Calculated properties

When trigonal C$_{4}$NbSi$_{2}$Ta [P3m1] ((10-10) biaxial strain, ε = -1.5%) is calculated with PBEsol (remark: without LO-TO splitting), the top zone-centre optical mode is 751 cm-1.
We ran PET-OMAD-S (machine-learned potential) on trigonal GaIn$_{2}$La$_{3}$ [P-3m1] (+0.75% uniaxial deformation along [11-20]) (remark: doubtful: this method may have relaxed the cell to another structure than the given one; without LO-TO splitting) and found that its top zone-centre optical mode is 136 cm-1.
When Mg3Rh2Ni [Cmmm] is calculated with PBEsol (remark: without LO-TO splitting), the top zone-centre optical mode is 340 cm-1.
When trigonal Cr$_{2}$MoN$_{4}$V [P3m1] is calculated with HSE06 (remark: without LO-TO splitting), the top zone-centre optical mode is 658 cm-1.
We ran r2SCAN on GaAu2Cu9 [P-3m1] (remark: without LO-TO splitting) and found that its top zone-centre optical mode is 227 cm-1.
We ran PET-OMat-S (machine-learned potential) on tetragonal CaCu$_{2}$GaGe [I4mm] (remark: without LO-TO splitting) and found that its top zone-centre optical mode is 212 cm-1.
When SrCu2Te2 [I4/mmm] (+2.4% uniaxial strain along [100], other dimensions held) is calculated with r2SCAN (remark: without LO-TO splitting), the top zone-centre optical mode is 139 cm-1.
When Pt5S3Se5Te2 [P3m1] is calculated with rVV10 (remark: without LO-TO splitting), the top zone-centre optical mode is 283 cm-1.
We ran PBEsol on cubic BiCu$_{3}$S$_{4}$ [P-43m] (remark: without LO-TO splitting) and found that its top zone-centre optical mode is 300 cm-1.
We ran r2SCAN on rhombohedral In$_{3}$Sc$_{3}$Se$_{8}$Zr [R-3m] (remark: without LO-TO splitting) and found that its top zone-centre optical mode is 270 cm-1.
We ran PBEsol on monoclinic BaBi$_{10}$Sr [C2/m] ([010]–[100] shear strain: +6.75%) (remark: without LO-TO splitting) and found that its top zone-centre optical mode is 121 cm-1.
When SnCSi [P3m1] is calculated with PBEsol (remark: without LO-TO splitting), the top zone-centre optical mode is 666 cm-1.
We ran LDA on rhombohedral CaAl$_{2}$S$_{4}$ (calcium thioaluminate) [R-3m] (remark: without LO-TO splitting) and found that its top zone-centre optical mode is 591 cm-1.
When Sr2SnGaSi [Pm] is calculated with HSE06 (remark: without LO-TO splitting), the top zone-centre optical mode is 350 cm-1.
When tetragonal GeMgZr$_{2}$ [P4/mmm] is calculated with PBEsol (remark: without LO-TO splitting), the top zone-centre optical mode is 317 cm-1.
We ran PBEsol on orthorhombic Bi$_{2}$GeO$_{5}$ [Cmc2$_{1}$] ((001) biaxial strain, ε = +2%) (remark: without LO-TO splitting) and found that its top zone-centre optical mode is 795 cm-1.
We ran HSE06 on cubic CoMgSb [F-43m] (remark: without LO-TO splitting) and found that its top zone-centre optical mode is 266 cm-1.
We ran LDA on AlB2-type VB2 [P6/mmm] (+1.5% shear strain between [0001] and [1-100]) (remark: without LO-TO splitting) and found that its top zone-centre optical mode is 956 cm-1.
When orthorhombic CuPSe [Pmn2$_{1}$] is calculated with PBEsol (remark: without LO-TO splitting), the top zone-centre optical mode is 366 cm-1.
We ran PBEsol on CoRu3Ni4 [P4/mmm] (remark: without LO-TO splitting) and found that its top zone-centre optical mode is 260 cm-1.
We ran r2SCAN on SnGe3Si2N8 [R3m] (remark: without LO-TO splitting) and found that its top zone-centre optical mode is 972 cm-1.
We ran r²SCAN+D3(BJ) on tetragonal Nb$_{2}$Se [P4/nmm] (remark: without LO-TO splitting) and found that its top zone-centre optical mode is 266 cm-1.
When trigonal Co$_{2}$Ge$_{2}$In [P-3m1] is calculated with r2SCAN (remark: without LO-TO splitting), the top zone-centre optical mode is 321 cm-1.
We ran r2SCAN on monoclinic CaPZn [C2/m] (uniaxial ε_[010] = +3%, ε$_{⊥}$ = 0) (remark: without LO-TO splitting) and found that its top zone-centre optical mode is 282 cm-1.
When rhombohedral BaI$_{6}$K$_{2}$Sn [R3] (uniaxial ε_[11-20] = +1.6%, ε$_{⊥}$ = 0) is calculated with MACE-MPA-0 (machine-learned potential) (remark: without LO-TO splitting), the top zone-centre optical mode is 97 cm-1.
We ran PET-MAD-S 1.6 (machine-learned potential) on cubic HfInMgPd [F-43m] (remark: without LO-TO splitting) and found that its top zone-centre optical mode is 260 cm-1.
When InAl2As2Sb [Pm] is calculated with r2SCAN (remark: without LO-TO splitting), the top zone-centre optical mode is 354 cm-1.
We ran r2SCAN on hexagonal Mn$_{2}$N (dimanganese nitride) [P6$_{3}$/mmc] ((0001) biaxial strain, ε = +1.2%) (remark: without LO-TO splitting) and found that its top zone-centre optical mode is 565 cm-1.
We ran PBEsol+D3(BJ)-ATM on monoclinic Al$_{2}$BrClTe$_{2}$ [Cm] (remark: without LO-TO splitting) and found that its top zone-centre optical mode is 508 cm-1.
When tetragonal VP (vanadium phosphide) [I4$_{1}$md] (lattice fixed to that of WP) is calculated with PBEsol (remark: without LO-TO splitting), the top zone-centre optical mode is 360 cm-1.
When cubic calcium titanate is calculated with optB88-vdW (remark: doubtful: the result may have an error that comes from the set-up or the analysis; without LO-TO splitting), the top zone-centre optical mode is 599 cm-1.
We ran r2SCAN on CsYBiH [P3m1] (on the lattice of CsInBiH) (remark: without LO-TO splitting) and found that its top zone-centre optical mode is 1315 cm-1.